gaseous TiC17H35NO5 in the saturated vapor over solid Ti2(C8H14NO2)2(OiPr)6 (C8H14NO2 has SMILES COCCN=C(C)C=C(C)[O-]), molecular crystal, SG P-1, 1 f.u./primitive cell, hypothetical structure modeled on the Zr analog by r²SCAN+rVV10//rev-vdW-DF2 (remark: the same calculation in rev-vdW-DF2 missed its lab check on differences between like compounds; melting and decomposition are ignored; a very soft mode may overstate the entropy and pressure) -> mole fraction (at the temperature where the vapor pressure is 1 Torr) 1
gaseous InC6H16NO in the saturated vapor over solid In2(C2H6NO)2(Et)4 (C2H6NO has SMILES NCC[O-]), hypothetical molecular crystal, P21/c, primitive cell containing 2 f.u., structure prototype: the Al analog by r²SCAN+rVV10//rev-vdW-DF2 (remark: the same calculation in rev-vdW-DF2 missed its lab check on differences between like compounds; melting and decomposition are ignored) -> mole fraction (at the temperature where the vapor pressure is 1 Torr) 0.0013